HSE gives the C-C pair (C_Si–C_Si) in β-silicon nitride (charge +1, spin 1/2, about Cs symmetry, nucleus: C with 4 N at 1.46 to 1.53 Å, part of the defect, 1.46 Å from the atom with the most spin) an isotropic ¹³C hyperfine coupling a of -30.9 MHz, an axial ¹³C hyperfine coupling b (A∥ = a + 2b) of 2.05 MHz, a net spin on the atom (in its Voronoi cell) of -0.011 electrons, a net s spin on the atom (in its PAW sphere) of -0.005 electrons and a net p spin on the atom (in its PAW sphere) of -0.021 electrons.
ωB97M-V//ωB97X-D3(BJ) gives the gas-phase dissociation ZnMe2(py)⁻ → ZnMe(py)⁻ (as loosely held pieces) + CH3 (py: pyridine) (remark: not checked against measurements) a dissociation energy at 0 K of 2.83 eV.